Calculated properties

LDA gives Ga substituting for Ge (site 1 of 3) in Y2Ni3TiGe4 (space group C222) (1 in 12) a density of states within about 0.4 eV of the Fermi level of 0.537 states/eV per atom.
HSEsol predicts that a neutral B interstitial in SrGa6 (space group P4/mmm) (28-atom cell) has a density of states within about 0.4 eV of the Fermi level of 0.257 states/eV per atom.
HSE06 predicts that Ta₂CrB₆ (space group P6/mmm) has a density of states within about 0.4 eV of the Fermi level of 0.178 states/eV per atom, a spin polarisation near the Fermi level of -2.10 % and a largest spin moment on one atom of 2.823 μB.
optB88-vdW gives 2H-NbSe₂ (space group P6₃/mmc) a density of states within about 0.4 eV of the Fermi level of 0.742 states/eV per atom.
AM05 gives a Pd_Co center in Ir₂CoPt (space group P4mm) (site fraction 1/8) a density of states within about 0.4 eV of the Fermi level of 1.192 states/eV per atom, a spin polarisation near the Fermi level of -13.76 %, a net spin moment of the cell of 10.19 μB and a largest spin moment on one atom of 1.501 μB.
LDA predicts that SrCaPtAl (space group R3m) has a density of states within about 0.4 eV of the Fermi level of 0.769 states/eV per atom.
PBEsol predicts that a Ti_Nb center (site 3 of 3) in Ta₇Nb₅ (space group Cmmm) (site fraction 1/10) has a density of states within about 0.4 eV of the Fermi level of 1.376 states/eV per atom.
r2SCAN predicts that Sr2PdNiAs4 (space group Pm) has a density of states within about 0.4 eV of the Fermi level of 0.371 states/eV per atom.
HSE06 predicts that a Cd_Cu center (6-fold site) in LaCu₇O₁₂ (space group Im3̄) (site fraction 1/14) (remark: doubtful: the cells may be in different spin or electronic states, so their differences needn't come from the stated change) has a density of states within about 0.4 eV of the Fermi level of 0.165 states/eV per atom.
PBEsol predicts that a Ge_Al center (site 4 of 4) in TiNb₂Al₉ (space group Fmmm) (site fraction 1/27) has a density of states within about 0.4 eV of the Fermi level of 0.262 states/eV per atom.
PBEsol predicts that a Co_Si center (4-fold site) in Pt₂Si₃ (space group P6₃/mmc) (site fraction 1/18) has a density of states within about 0.4 eV of the Fermi level of 0.358 states/eV per atom.
rev-vdW-DF2 gives a Fe_Pt center in 1T-PtSe₂ (space group P3̄m1) (site fraction 1/9) a density of states within about 0.4 eV of the Fermi level of 0.355 states/eV per atom, a spin polarisation near the Fermi level of -19.51 %, a net spin moment of the cell of 0.658 μB and a largest spin moment on one atom of 0.625 μB.
HSE06 predicts that As substituting for Si in GeSiC (space group I-4m2) (1 in 10) has a density of states within about 0.4 eV of the Fermi level of 0.092 states/eV per atom.
r2SCAN gives a Rhᵢ⁰ center in La₆RhZn₂ (space group P6̄2m) (27 atoms/cell) a density of states within about 0.4 eV of the Fermi level of 1.103 states/eV per atom.
HSE06 gives a Be_Al center in WAl₁₂ (space group Im3̄) (8.33% Be-doped) a density of states within about 0.4 eV of the Fermi level of 0.344 states/eV per atom.
HSE06 predicts that an In_Si center in C54 TiSi₂ (site fraction 1/24) has a density of states within about 0.4 eV of the Fermi level of 0.310 states/eV per atom.
r2SCAN+D4 gives BaAlP₂O₈ (space group P3̄m1) a density of states within about 0.4 eV of the Fermi level of 0.496 states/eV per atom.
PBEsol gives a neutral Al vacancy in NiAl6 (space group R-3) (63-atom cell) a density of states within about 0.4 eV of the Fermi level of 0.385 states/eV per atom.
r2SCAN predicts that Mn substituting for Co in CsCl-type CoSi (space group Pm-3m) (1 in 16) has a density of states within about 0.4 eV of the Fermi level of 0.255 states/eV per atom, a spin polarisation near the Fermi level of -0.72 %, a net spin moment of the cell of 13.75 μB and a largest spin moment on one atom of 1.049 μB.
HSE06 predicts that RuRh₅Al₆ (space group Immm) has a density of states within about 0.4 eV of the Fermi level of 0.122 states/eV per atom.
HSE06 gives a Sc_Pd center in pyrite-type PdSe₂ (site fraction 1/8) a density of states within about 0.4 eV of the Fermi level of 0.440 states/eV per atom.
HSEsol gives a Nᵢ⁰ center in ZrTi₂AgN (space group P4/mmm) (30 atoms/cell) a density of states within about 0.4 eV of the Fermi level of 0.437 states/eV per atom.
vdW-DF-cx predicts that a Hf_Sc center (12-fold site) in Sc₆ZnTe₂ (space group P6̄2m) (site fraction 1/18) has a density of states within about 0.4 eV of the Fermi level of 1.117 states/eV per atom.
r2SCAN+SOC gives a neutral Ti-on-Mo antisite (site 3 of 3) in TiMo3Ge7Si (space group Pm) (24-atom cell) a density of states within about 0.4 eV of the Fermi level of 0.434 states/eV per atom.